First-principles data

Formula & System & Method & Remark & O 1s XPS shift due to final-state effects, measured from the substrate's own peak [eV] \\
\hline
hydroxylated wurtzite ZnO(0001), with 5.6 bridging OH per nm² & surface O atom (bonded to H and Zn, and to Ga of the adsorbate; 0.6 Å above the adsorbate-free surface's top heavy atom) beside the adsorbed product of the step O-H* + Ga(NMe2)3 → O-Ga(NMe2)2* + HNMe2, coverage 0.92 per nm² & r2SCAN ΔSCF on r2SCAN+rVV10 geometries & its lab check passed, but had no case like this; the slab has an unscreened polarization field; the product may have lower forms & 1.20 \\